Calculated properties

Calculations on P substituting for O in monoclinic gallia (charge +2, spin 1/2, on the O site with 3 Ga at a mean 1.91 Å, about C1 symmetry, nucleus: O with 3 Ga at 1.84 to 1.99 Å, 2.87 Å from the atom with the most spin) with DFT-HSE06 (remark: this charge is never the stable one) yield a principal component of A(¹⁷O) with the smallest absolute value of -23.5 MHz, a principal component of A(¹⁷O) with the second-largest magnitude of -23.6 MHz, a largest-magnitude principal value of the ¹⁷O hyperfine tensor of -51.2 MHz and a core contribution to the ¹⁷O Fermi contact term of 7.22 MHz.
With DFT-HSE06, we obtain for Al substituting for Si adjacent to Cu at an interstitial site in α-quartz silicon(IV) oxide [P3$_{2}$21, No. 154] (charge +1, spin 1/2, about C1 symmetry, nucleus: O with 2 Si at 1.63 to 1.64 Å, 2.62 Å from the atom with the most spin) a principal component of A(¹⁷O) with the smallest absolute value of -8.82 MHz, a principal component of A(¹⁷O) with the second-largest magnitude of -8.94 MHz, a largest-magnitude principal value of the ¹⁷O hyperfine tensor of -16.9 MHz and a core contribution to the ¹⁷O Fermi contact term of 1.70 MHz.
Calculations on In on Al's site in alpha-Al2O3 [R-3c] (charge -1, spin 1/2, about C3 symmetry, nucleus: O with 4 Al at 1.85 to 1.99 Å, 3.15 Å from the atom with the most spin, mean of 3 alike) with DFT-HSE06 (remark: this charge is never the stable one) yield a principal component of A(¹⁷O) with the smallest absolute value of -7.82 MHz, a principal component of A(¹⁷O) with the second-largest magnitude of -7.83 MHz, a largest-magnitude principal value of the ¹⁷O hyperfine tensor of -9.39 MHz and a core contribution to the ¹⁷O Fermi contact term of 0.02 MHz.
With DFT-HSE06, we obtain for N substituting for O in quartz-type germanium oxide (charge 0, spin 1/2, about C1 symmetry, nucleus: O with 2 Ge at 1.74 to 1.75 Å, 2.84 Å from the atom with the most spin) a principal component of A(¹⁷O) with the smallest absolute value of 1.98 MHz, a principal component of A(¹⁷O) with the second-largest magnitude of 2.42 MHz, a largest-magnitude principal value of the ¹⁷O hyperfine tensor of -5.39 MHz and a core contribution to the ¹⁷O Fermi contact term of 1.65 MHz.
With DFT-HSE06, we obtain for Fe substituting for Sn in rutile tin(IV) oxide [P4$_{2}$/mnm, No. 136] (charge 0, spin 2, about D2h symmetry, nucleus: O with 2 Sn at 2.03 to 2.04 Å and 1 Fe at 2.06 Å, 2.06 Å from the atom with the most spin, mean of 2 alike) a principal component of A(¹⁷O) with the smallest absolute value of -15.6 MHz, a principal component of A(¹⁷O) with the second-largest magnitude of -17.8 MHz, a largest-magnitude principal value of the ¹⁷O hyperfine tensor of -26.7 MHz and a core contribution to the ¹⁷O Fermi contact term of 3.32 MHz.
With DFT-HSE06, we obtain for an O self-interstitial in hafnium dioxide [Pca2$_{1}$, No. 29] (charge +1, spin 1/2, about C1 symmetry, nucleus: O with 3 Hf at 2.06 to 2.16 Å, 3.38 Å from the atom with the most spin) (remark: this charge is never the stable one; the electron may be partly the host's own) a principal component of A(¹⁷O) with the smallest absolute value of -0.42 MHz, a principal component of A(¹⁷O) with the second-largest magnitude of -0.46 MHz, a largest-magnitude principal value of the ¹⁷O hyperfine tensor of -12.4 MHz and a core contribution to the ¹⁷O Fermi contact term of 3.15 MHz.
With DFT-HSE06, we obtain for a La-site vacancy in hexagonal lanthanum(III) oxide (charge -2, spin 1/2, about Cs symmetry, nucleus: O with 1 O at 2.41 Å and 6 La at 2.73 to 2.87 Å, with the most spin) (remark: this charge is never the stable one; the state is in doubt) a principal component of A(¹⁷O) with the smallest absolute value of 46.4 MHz, a principal component of A(¹⁷O) with the second-largest magnitude of 47.1 MHz, a largest-magnitude principal value of the ¹⁷O hyperfine tensor of -259 MHz and a core contribution to the ¹⁷O Fermi contact term of 89.1 MHz.
Calculations on Au on Zn's site in wurtzite ZnO [P63mc] (charge +2, spin 1/2, about Cs symmetry, nucleus: O with 1 Au at 2.03 Å and 3 Zn at 2.04 to 2.10 Å, 3.13 Å from the atom with the most spin) with DFT-HSE06 yield a principal component of A(¹⁷O) with the smallest absolute value of 0.21 MHz, a principal component of A(¹⁷O) with the second-largest magnitude of 2.12 MHz, a largest-magnitude principal value of the ¹⁷O hyperfine tensor of -9.25 MHz and a core contribution to the ¹⁷O Fermi contact term of 1.78 MHz.